Calculated properties

NbN (P-6m2, #187); r2SCAN+rVV10 on rescaled r2SCAN geometries; energy of formation: -1.41 eV/atom; vs observed: NbN (phase not stated): formation enthalpy -236.4 kJ/mol (298.15 K)
gaseous Ga(SH)⁻, doublet, anion of: (sulfanyl)gallium; ωB97X-D3(BJ); harmonic wavenumber (mode 1 of 3 in ascending order): 276 cm-1; harmonic wavenumber (mode 2 of 3 in ascending order): 488 cm-1; harmonic wavenumber (mode 3 of 3 in ascending order): 2727 cm-1
Zn(C$_2$H$_5$)(ads) → Zn(ads) + C$_2$H$_5$(ads) on Ru(0001); rev-vdW-DF2 (remark: this method puts whole depositions too far uphill); reaction energy (each species adsorbed separately): -0.43 eV
LuCoGa5 (P4/mmm), r2SCAN structure; PBEsol + Boltzmann transport with a constant relaxation time (remark: the same calculation in r2SCAN missed its lab check on Hall coefficients for a constant mean free path; the mean Hall coefficient's sign depends on the scattering that is assumed); ordinary weak-field Hall coefficient at 295 K (negative if electron-like) (field along a): 0.815 ×10⁻¹⁰ m³/C; ordinary weak-field Hall coefficient at 295 K (negative if electron-like) (field along c): -2.60 ×10⁻¹⁰ m³/C; ordinary weak-field Hall coefficient at 295 K (negative if electron-like) (averaged over directions): -0.323 ×10⁻¹⁰ m³/C
*MoH$_2$ + *H → *MoH + *H$_2$ on MoSi$_2$(10-11) (hexagonal, Si-terminated); RPBE//rev-vdW-DF2 (remark: this method puts whole depositions too far uphill; the surface itself rearranges; an adsorbed atom has sunk below the surface); reaction energy (each species adsorbed separately): 0.50 eV
transition state in the aqueous cleavage of the Mo-O bond of MoO2(OH)-OMoO2OH (a cluster model of MoO3) by acid hydrolysis with H3O⁺, 3 further explicit waters, etchant at 1 mol/L, hydrolysis; at this point: Mo-O breaks; ωB97M-V/SMD//B3LYP-D4; Mo-O Wiberg bond order (bond to the leaving group): 0.04; intrinsic atomic orbital charge on the central Mo: 1.97 e; intrinsic atomic orbital charge on the leaving O: -0.64 e
polar orthorhombic (Pca21) HfO$_2$ with Ce on 6.25% of the cation sites, (001) film, +2% biaxial strain, one Hf$_{30}$Ce$_2$O$_{64}$ SQS; GGA-PBEsol (remark: not checked against measurements); lattice constant a: 5.352 Å; lattice constant b: 5.146 Å; lattice constant c: 5.009 Å
RuSi (Pm-3m, #221), isolated 0.44 nm thick (100) slab, 3-atomic-layer slab, Si termination on both surfaces, 300 K, current ∥ [010]; RPBE on rescaled r2SCAN geometries (remark: not checked against measurements); ballistic conductance per width (Fermi level shifted by -0.2 eV): 5.18 G₀/nm; ballistic conductance per width (Fermi level shifted by -0.1 eV): 5.03 G₀/nm; ballistic conductance per width (Fermi level shifted by +0.1 eV): 5.38 G₀/nm; ballistic conductance per width (Fermi level shifted by +0.2 eV): 5.27 G₀/nm
aqueous cleavage of the Si-Si bond of SiH2(OH)-SiH2CH3 (a cluster model of carbon-doped silicon) by F⁻, explicit solvation by 3 further H2O, 1 mol dm⁻³ etchant, by an associative mechanism; LC-ωPBE-D3(BJ)/SMD//B3LYP-D4 (remark: this method missed its lab check; the change with temperature is unreliable); log10 of the Eyring rate per bond in s⁻¹ (80 °C, 1 mol/L of etchant): -4.3
amorphous Ga-Zn-O with Ga:Zn = 1:2, O atom (neighbours Ga at 1.86 Å (which has 3 O), Zn at 1.94 Å (4 O), Zn at 1.95 Å (4 O); 3.47 Å from the defect) at an O vacancy holding one H (charge 0; as H on metal; the missing O was bonded to 1 Ga and 2 Zn; nearest metals Zn at 1.4 Å, Zn at 2.0 Å, Ga at 2.6 Å, Ga at 3.2 Å and Zn at 3.5 Å); HSE06 on r2SCAN geometries (remark: a learned potential made the glass; this form is never the stable one in HSE06); net s spin on the atom (in its PAW sphere): 0.006 electrons; net p spin on the atom (in its PAW sphere): 0.075 electrons
a-SiO$_2$ (4.1 OH/nm²), reaction [C4H10O3P]* + Ru(tmm)(CO)3 → [C4H10O3P]Ru(tmm)(CO)2* + CO (Ru(tmm)(CO)3 = tricarbonyl(trimethylenemethane)ruthenium) at a full inhibitor layer of butylphosphonic acid (bound by BuPO3H2 + OH* → PC4H10O3* + H2O; 3.4 per nm²), 1.45 nm² surface unit cell; ωB97M-V//r2SCAN+rVV10 (remark: not checked against measurements; an unconfirmed saddle; one patch of a glass that a learned potential made; the slab has a lower form); transition-state energy (relative to the separated reactants): 0.90 eV; activation barrier (from the adsorbed state): 1.73 eV
gas-phase dissociation GaMe2(StBu) → GaMe2 + StBu; r2SCAN-D4//ωB97X-D3(BJ) (remark: not checked against measurements); bond dissociation energy at 0 K: 3.52 eV
amorphous InGaZnO4, O atom (bonded to 1 In and 2 Ga; 3.63 Å from the defect) at interstitial H (charge +1; as a hydroxyl; nearest metals Ga at 2.5 Å, In at 2.6 Å, In at 2.8 Å, Zn at 2.8 Å and Ga at 2.8 Å); r²SCAN (remark: such values missed their lab check; a learned potential made the glass); quadrupole coupling C_Q of ¹⁷O: -4.47 MHz; field-gradient asymmetry η: 0.69
diamond-cubic Ge, P$_{\mathrm{i}}$, 1×10²⁰ cm⁻³ of defects in the +1 charge state, neglecting phonon-carrier scattering; HSE06 (partly with r2SCAN force constants) + T-matrix and Boltzmann transport (remark: the same calculation in r2SCAN missed its lab check on dopants that give free carriers; from a small supercell, whose images affect the defect strongly); lattice thermal conductivity at 300 K (with only the defect's force-constant change, as if it had no mass): 23.4 W/(m K)
wurtzite GaN (P6$_3$mc, #186), Ti$_{\mathrm{Ga}}$, charge state +1, free-carrier scattering neglected, defect concentration 1 × 10²⁰ cm⁻³, directionally averaged; HSE06 (partly with r2SCAN force constants) + T-matrix and Boltzmann transport (remark: the same calculation in r2SCAN missed its lab check on dopants that give free carriers; from a small supercell, whose images affect the defect strongly); lattice thermal conductivity at 300 K (with only the defect's mass change): 206 W/(m K)
decomposition of adsorbed Rh(CH$_2$CHCH$_2$)(CO) to adsorbed Rh(CO) and adsorbed CH$_2$CHCH$_2$ on the Rh(211) surface; r2SCAN+rVV10//rev-vdW-DF2 (remark: this method puts whole depositions too far uphill; the slab's lower magnetic state isn't used); reaction energy (each species adsorbed separately): -0.09 eV
H-covered 4H-SiC(11-20), reaction CH3(g) + H* → CH4(g) (abstraction by a radical) at a surface Si atom, 1.07 nm² cell; r2SCAN+rVV10 (remark: not checked against measurements); adsorption energy before reaction (negative if bound): -0.14 eV; reaction energy (from the separated reactants to the separated products): -0.77 eV; reaction energy (from the separated reactants to the adsorbed products, before desorption): -0.91 eV; desorption energy of the gaseous product: 0.14 eV
zinc-blende GaSb (F-43m, #216), C$_{\mathrm{Ga}}$, 1×10²⁰ cm⁻³ of defects in the +1 charge state, neglecting phonon-carrier scattering; HSE06 (partly with r2SCAN force constants) + T-matrix and Boltzmann transport (remark: the same calculation in r2SCAN missed its lab check on dopants that give free carriers); lattice thermal conductivity at 300 K (with only the defect's mass change): 35.2 W/(m K)
amorphous Ga-Zn-O with Ga:Zn = 5:1, O atom (bonded to 2 Ga and 1 Zn; 3.20 Å from the defect) at interstitial H (charge +1; as a hydroxyl; nearest metals Ga at 2.3 Å, Ga at 2.4 Å, Zn at 2.4 Å, Ga at 2.7 Å and Ga at 2.8 Å); HSE06 on r2SCAN geometries (remark: such values missed their lab check; a learned potential made the glass); quadrupole coupling C_Q of ¹⁷O: 5.77 MHz
bixbyite In$_2$O$_3$, As$_{\mathrm{O}}$, defect charge +1, As in a relaxed off-site position, scattering by free carriers excluded; HSE06 (partly with r2SCAN force constants) + T-matrix and Boltzmann transport (remark: the same calculation in r2SCAN missed its lab check on dopants that give free carriers; the defect's scattering is probably a little low); lattice thermal conductivity at 300 K (1e17 defects/cm³): 12.7 W/(m K); lattice thermal conductivity at 300 K (1e18 defects/cm³): 12.7 W/(m K); lattice thermal conductivity at 300 K (1e19 defects/cm³): 12.2 W/(m K); lattice thermal conductivity at 300 K (1e20 defects/cm³): 9.48 W/(m K)
pristine (0001) facet of α-phase Al$_2$O$_3$, surface Al atom (bonded to 3 O, and to C of the adsorbate; 0.5 Å above the adsorbate-free surface's top heavy atom) beside reacted ZrCp(NMe2)3 (split into C6H18N3Zr (on Al and O) and C5H5 (on Al)), 0.73 nm⁻² coverage; HSE06 ΔSCF on r2SCAN+rVV10 geometries (remark: its lab check passed, but had no case like this; its calibration, in a metal, may not carry over; other products may be lower); core-level Al 2p3/2 binding energy (from the vacuum level of the adsorbate-free surface, calibrated to one measured line): 77.35 eV
five-coordinate site of α-AlF$_3$(01-12), reaction Al* + 3 F* → Al vacancy + AlF3(g) at a top Al atom (originally bonded to 5 F), surface unit cell of 1.92 nm²; RPBE//r2SCAN+rVV10 (remark: not checked against measurements); desorption energy of the etch product: 3.24 eV
gas-phase reaction In(NMe2) → InH + MeN=CH2; ωB97M-V//PBE0-D3(BJ) (remark: not checked against measurements); reaction enthalpy at 298 K: 139.3 kJ/mol; Gibbs energy of reaction at 298 K and 1 bar: 97 kJ/mol; Gibbs energy of reaction at 500 K and 1 bar: 67 kJ/mol; Gibbs energy of reaction at 700 K and 1 bar: 38 kJ/mol
NiSi (Pnma, #62), P$_{\mathrm{i}}$, most stable site, P takes a site of Ni and pushes that atom out, P next to 3 Ni and 4 Si, host Ni displaced off the lattice sites; r²SCAN (remark: rough, from a coarse k-mesh); relaxation volume: 17.8 Å³